First-principles data

NbMoB4 [No. 191], Hf at the Nb position, on 1 of 4 sublattice sites by vdW-DF-C09 -> mean density of states in a window of roughly ±0.4 eV centred on E_F 0.374 states/eV per atom
Zr6FeTe2 [P31m] by rev-vdW-DF2 -> mean density of states in a window of roughly ±0.4 eV centred on E_F 0.876 states/eV per atom